Computed values

Calculations on the (100) surface of SrRhGa (space group P4/nmm) (17.4 Å film) with DFT-r2SCAN yield a density of states within about 0.2 eV of the Fermi level of 0.463 states/eV per atom.
With DFT (LDA), we obtain for a 2D form of 2H-vanadium(IV) sulfide (space group P63/mmc, hexagonal) (2-layer slab) a density of states within about 0.2 eV of the Fermi level of 0.982 states/eV per atom and a largest spin moment on one atom of 0.000 μB.
With DFT-r2SCAN, we obtain for the (110) surface of Fe5PtPd3Ni (space group P4mm) (7.5 Å film) a density of states within about 0.2 eV of the Fermi level of 0.689 states/eV per atom, a spin polarisation near the Fermi level of -66.00 % and a largest spin moment on one atom of 3.416 μB.
Calculations on the (100) surface of Zn2CuAu (space group Pmmn, orthorhombic) (4.4 Å thick) with r2SCAN+D3(BJ)-ATM (remark: doubtful) yield a density of states within about 0.2 eV of the Fermi level of 0.297 states/eV per atom.
With DFT-PBEsol, we obtain for the (100) surface of Fe2Ir (space group C2/m) (12.5 Å film) a density of states within about 0.2 eV of the Fermi level of 1.176 states/eV per atom, a spin polarisation near the Fermi level of 1.75 % and a largest spin moment on one atom of 2.833 μB.
Calculations on the (100) surface of Mo5Ag (space group C2/m) (7.7 Å film) with DFT-HSE06 yield a density of states within about 0.2 eV of the Fermi level of 0.532 states/eV per atom.
With DFT-PBEsol, we obtain for a film, in (010) orientation, of CuAl (thickness ≈ 8 Å, indices referred to the ordered cell, Ti substituted for the outermost Al) a density of states within about 0.2 eV of the Fermi level of 0.896 states/eV per atom.
Calculations on the (100) surface of Ag8Pd3 (space group C2/m, monoclinic) (8.6 Å thick) with DFT-r2SCAN yield a density of states within about 0.2 eV of the Fermi level of 0.248 states/eV per atom.
With DFT-PBEsol, we obtain for the (010) surface of MoVAs4 (space group Cm, monoclinic) (9.8 Å thick) a density of states within about 0.2 eV of the Fermi level of 0.493 states/eV per atom.
Calculations on the (110) surface of RhCo2Ni2Al5 (space group P4/mmm) (4.0 Å film) with DFT-PBEsol yield a density of states within about 0.2 eV of the Fermi level of 0.901 states/eV per atom, a spin polarisation near the Fermi level of -27.45 % and a largest spin moment on one atom of 0.576 μB.
Calculations on the (100) surface of PtNi6Zn2 (space group C2/m) (11.3 Å film) with HISS yield a density of states within about 0.2 eV of the Fermi level of 0.223 states/eV per atom, a spin polarisation near the Fermi level of 4.88 % and a largest spin moment on one atom of 1.000 μB.
Calculations on the (001) surface of NiLaGe2 (space group Cmcm, orthorhombic) (6.3 Å thick) with DFT-PBEsol yield a density of states within about 0.2 eV of the Fermi level of 0.858 states/eV per atom.
Calculations on the (100) surface of VIr8Ni2 (space group C2/m) (6.5 Å film) with DFT-PBEsol yield a density of states within about 0.2 eV of the Fermi level of 1.076 states/eV per atom.
Calculations on the (110) surface of La3FeC3 (space group Cmcm) (13.4 Å film) with BLYP yield a density of states within about 0.2 eV of the Fermi level of 0.622 states/eV per atom, a spin polarisation near the Fermi level of -7.65 % and a largest spin moment on one atom of 0.804 μB.
With SOGGA, we obtain for a film, in (100) orientation, of AlCu8 (approximately 8 Å thick, {110} in cubic notation, with silver replacing the outermost copper) (remark: doubtful) a density of states within about 0.2 eV of the Fermi level of 0.299 states/eV per atom.
With WC, we obtain for the (10-10) surface of HfSc2B6 (space group P6/mmm, hexagonal) (18.8 Å thick) a density of states within about 0.2 eV of the Fermi level of 0.287 states/eV per atom.
Calculations on the (110) surface of WRu2Ga (space group P4/mmm) (4.2 Å film) with DFT-r2SCAN yield a density of states within about 0.2 eV of the Fermi level of 0.757 states/eV per atom.
With DFT-r2SCAN, we obtain for the (10-10) surface of InAgNi2 (space group P-3m1, trigonal) (5.8 Å thick) a density of states within about 0.2 eV of the Fermi level of 0.954 states/eV per atom.
With DFT-r2SCAN, we obtain for a film, in (001) orientation, of InAuLa (thickness ≈ 12 Å, indices referred to the ordered cell, Ca substituted for the outermost La) a density of states within about 0.2 eV of the Fermi level of 0.706 states/eV per atom.
Calculations on the (10-10) surface of tungsten tetraboride (space group P63/mmc, hexagonal) (5.1 Å thick) with DFT-PBEsol yield a density of states within about 0.2 eV of the Fermi level of 0.301 states/eV per atom.
With DFT-r2SCAN, we obtain for the (100) surface of CuRuCaSi2 (space group I-4m2, tetragonal) (9.9 Å thick) a density of states within about 0.2 eV of the Fermi level of 0.480 states/eV per atom.
Calculations on a film, in (100) orientation, of RhHfSi (around 13 Å in thickness) with DFT-PBEsol yield a density of states within about 0.2 eV of the Fermi level of 0.667 states/eV per atom.
Calculations on the (010) surface of Co2Pt6Ni (space group Fmmm) (22.5 Å film) with DFT-r2SCAN yield a density of states within about 0.2 eV of the Fermi level of 0.779 states/eV per atom, a spin polarisation near the Fermi level of -51.68 % and a largest spin moment on one atom of 2.265 μB.
With DFT-r2SCAN, we obtain for GaNi7As2 (space group I4/mmm, tetragonal) a density of states within about 0.2 eV of the Fermi level of 0.444 states/eV per atom.
With AM05, we obtain for the (100) surface of AuScBa (space group P4/nmm, tetragonal) (12.0 Å thick) a density of states within about 0.2 eV of the Fermi level of 1.393 states/eV per atom.
Calculations on Pt4Ru5 (space group I4/mmm, tetragonal) with DFT-r2SCAN yield a density of states within about 0.2 eV of the Fermi level of 0.851 states/eV per atom.
With DFT (LDA), we obtain for ZrIrAs (space group P-6m2) a density of states within about 0.2 eV of the Fermi level of 0.226 states/eV per atom and a mean Fermi velocity of 4.471 10⁵ m/s.
Calculations on the (001) surface of PtYbGe (space group Pnma, orthorhombic) (7.4 Å thick) with DFT-HSE06 yield a density of states within about 0.2 eV of the Fermi level of 0.627 states/eV per atom.
With TM, we obtain for the (100) surface of Ru4NiSi5 (space group C2/m) (5.9 Å film) a density of states within about 0.2 eV of the Fermi level of 0.647 states/eV per atom.
With DFT-HSE06, we obtain for the (100) surface of GaPt2Zr2 (space group C2/c, monoclinic) (13.3 Å thick) a density of states within about 0.2 eV of the Fermi level of 0.529 states/eV per atom.
With DFT-PBEsol, we obtain for In7Pd2Sc (space group I4/mmm, tetragonal) a density of states within about 0.2 eV of the Fermi level of 0.320 states/eV per atom, a shear modulus (Hill average) of 31.79 GPa, a Young's modulus (Hill average) of 84.22 GPa, an elastic constant C11 of 126.1 GPa, an elastic constant C12 of 44.54 GPa and an elastic constant C13 of 64.52 GPa.
Calculations on the (11-20) surface of CoIr (space group P-6m2, hexagonal) (7.9 Å thick) with DFT-HSE06 yield a density of states within about 0.2 eV of the Fermi level of 0.276 states/eV per atom, a spin polarisation near the Fermi level of 23.45 % and a largest spin moment on one atom of 2.400 μB.